DFT results

Task: estimate the B3LYP result for calcite-type VBO3.
Answer: computed minimum direct band gap 3.03 eV

Q: What does B3LYP give for CoTa2O6 (P42/mnm) (remark: in its own antiferromagnetic order)?
A: The magnetic moment per atom is 0.00 μB/atom.